DFT results

DD-RSH-CAM predicts that Fe on Zn's site in MgZnO2 (Pmc21) (an ordered alloy) (remark: this method missed its lab check) has a highest thermodynamically stable charge state of 3 e and a lowest value of q among the stable charge states of 0.00 e.
HSE06 gives a ruthenium-for-gallium substitution (Ru_Ga) in ordered Ga0.75Al0.25P (P-43m) (chemically ordered alloy) a highest thermodynamically stable charge state of 1 e.
HSE06 gives an iodine substitutional (I_C) in diamond (C) a highest thermodynamically stable charge state of 3 e and a lowest value of q among the stable charge states of -1 e.
DD-RSH-CAM predicts that a tin-for-selenium substitution (Sn_Se) in ordered ZnSe0.25S0.75 (P-43m) (chemically ordered alloy) (remark: a further charge may be stable) has a highest thermodynamically stable charge state of 4 e and a lowest value of q among the stable charge states of -2 e.
r2SCAN+rVV10 with HSE06 band edges gives Re on Al's site in GaAlSb2 (P-4m2) (an ordered alloy) a highest thermodynamically stable charge state of 1 e and a lowest value of q among the stable charge states of 0.00 e.
HSE06 predicts that silicon in an interstitial position (Si_i) in ordered Ga0.25Al0.75P (P-43m) (chemically ordered alloy) (remark: a lower state may be missing; the guest may have taken a host atom's site; this method missed its lab check) has a highest thermodynamically stable charge state of 4 e.
r2SCAN with HSE06 band edges predicts that gold in an interstitial position (Au_i) in cubic SrTiO3 (remark: a further charge may be stable; a lower state may be missing) has a highest thermodynamically stable charge state of 3 e and a lowest value of q among the stable charge states of 1 e.
HSE06 predicts that Na on Mo's site in 2H-MoTe2 (P63/mmc) (remark: a further charge may be stable) has a highest thermodynamically stable charge state of 0.00 e.
DD-RSH-CAM gives a tungsten-for-antimony substitution (W_Sb) in stibnite (Sb2S3) (at the 4c position, 5 × S at ⟨d⟩ = 2.70 Å) a highest thermodynamically stable charge state of 3 e.
HSE06 gives oxygen in an interstitial position (O_i) in zinc-blende ZnSe (remark: a lower state may be missing; this method missed its lab check) a highest thermodynamically stable charge state of 1 e.
DD-RSH-CAM predicts that an indium-for-germanium substitution (In_Ge) in ordered GeSe0.75S0.25 (P-1) (ordered alloy, Wyckoff position 2i with 1 S and 2 Se neighbors at an average distance of 2.53 Å) (remark: this method missed its lab check) has a highest thermodynamically stable charge state of 1 e and a lowest value of q among the stable charge states of -1 e.
DD-RSH-CAM predicts that P on O's site in monoclinic HfO2 (P21/c) (on the 4e site with 3 Hf + 1 O neighbours at a mean 2.19 Å) (remark: this method missed its lab check) has a highest thermodynamically stable charge state of 7 e and a lowest value of q among the stable charge states of -3 e.
r2SCAN with HSE06 band edges gives an antimony-for-lanthanum substitution (Sb_La) in cubic La2O3 (8a site, CN = 6 (O), d_avg = 2.45 Å) a highest thermodynamically stable charge state of 2 e and a lowest value of q among the stable charge states of -2 e.
r2SCAN with HSE06 band edges predicts that a vanadium-for-silicon substitution in Si2CN4 (Aea2) (remark: this method missed its lab check) has a highest thermodynamically stable charge state of 1 e.
r2SCAN+rVV10 with HSE06 band edges gives chlorine in an interstitial position (Cl_i) in B1 PbSe (remark: a lower state may be missing; the guest may have taken a host atom's site; this method missed its lab check) a highest thermodynamically stable charge state of 1 e.
HSE06 gives a lithium-for-molybdenum substitution (Li_Mo) in 2H-MoSe2 a highest thermodynamically stable charge state of 0.00 e and a lowest value of q among the stable charge states of -2 e.
HSE06 gives a bismuth-for-tellurium substitution (Bi_Te) in ordered Mg0.75Cd0.25Te (P-43m) (chemically ordered alloy) (remark: a charge may not be stable; not checked against measurements) a highest thermodynamically stable charge state of 3 e.
HSE06 gives Zn on Al's site in InAlP2 (P-4m2) (remark: not checked against measurements) a highest thermodynamically stable charge state of 0.00 e and a lowest value of q among the stable charge states of -1 e.
DD-RSH-CAM gives a molybdenum-for-zinc substitution (Mo_Zn) in cubic ZnS a highest thermodynamically stable charge state of 2 e and a lowest value of q among the stable charge states of -1 e.
DD-RSH-CAM gives a titanium-for-aluminum substitution (Ti_Al) in luzonite Ga0.75Al0.25As (P-43m) (chemically ordered alloy) (remark: this method missed its lab check) a highest thermodynamically stable charge state of 1 e and a lowest value of q among the stable charge states of -1 e.
r2SCAN+rVV10 with HSE06 band edges predicts that tantalum in an interstitial position (Ta_i) in ordered AlSb0.5As0.5 (P-4m2) (chemically ordered alloy) (remark: a lower state may be missing) has a highest thermodynamically stable charge state of 2 e and a lowest value of q among the stable charge states of 0.00 e.
HSE06 gives a rhodium-for-zinc substitution (Rh_Zn) in ordered Mg0.5Zn0.5Se (P-4m2) (chemically ordered alloy) a highest thermodynamically stable charge state of 1 e and a lowest value of q among the stable charge states of -1 e.
DD-RSH-CAM gives a palladium-for-scandium substitution (Pd_Sc) in cubic Sc2O3 (Ia-3) (8a site, CN = 6 (O), d_avg = 2.12 Å) (remark: a further charge may be stable) a highest thermodynamically stable charge state of 1 e and a lowest value of q among the stable charge states of -3 e.
HSE06 gives K on Bi's site in rhombohedral Bi2Te3 (R-3m) (remark: a further charge may be stable; this method missed its lab check) a highest thermodynamically stable charge state of 0.00 e and a lowest value of q among the stable charge states of -2 e.
r2SCAN with HSE06 band edges predicts that nickel in an interstitial position (Ni_i) in rhombohedral BaTiO3 (remark: a lower state may be missing; a further charge may be stable) has a highest thermodynamically stable charge state of 4 e and a lowest value of q among the stable charge states of 0.00 e.
r2SCAN with HSE06 band edges predicts that a silver-for-tellurium substitution (Ag_Te) in alpha-TeO2 has a highest thermodynamically stable charge state of 1 e and a lowest value of q among the stable charge states of -3 e.
HSE06 gives palladium in an interstitial position (Pd_i) in 1T-HfS2 (P-3m1) (remark: a lower state may be missing; a further charge may be stable; this method missed its lab check) a highest thermodynamically stable charge state of 2 e and a lowest value of q among the stable charge states of 0.00 e.
DD-RSH-CAM predicts that a fluorine-for-antimony substitution (F_Sb) in ordered AlSb0.75As0.25 (P-43m) (chemically ordered alloy) has a highest thermodynamically stable charge state of 2 e.
HSE06 predicts that palladium in an interstitial position (Pd_i) in ordered Hf0.5Zr0.5O2 (P21) (chemically ordered alloy) (remark: a further charge may be stable; a lower state may be missing; this method missed its lab check) has a highest thermodynamically stable charge state of 4 e and a lowest value of q among the stable charge states of -4 e.
DD-RSH-CAM gives a copper-for-antimony substitution (Cu_Sb) in BiSbTe3 (P2/m) (chemically ordered alloy) (remark: a further charge may be stable; this method missed its lab check) a highest thermodynamically stable charge state of 0.00 e and a lowest value of q among the stable charge states of -2 e.
HSE06 gives a phosphorus-for-oxygen substitution (P_O) in rutile GeO2 (P42/mnm) (remark: not checked against measurements) a highest thermodynamically stable charge state of 7 e.
DD-RSH-CAM gives a boron-for-selenium substitution (B_Se) in As2Se3 (C2/m) (4i site, CN = 3 (As), mean d = 2.64 Å) (remark: a charge may not be stable; a lower state may be missing; a further charge may be stable; this method missed its lab check) a highest thermodynamically stable charge state of 3 e and a lowest value of q among the stable charge states of -3 e.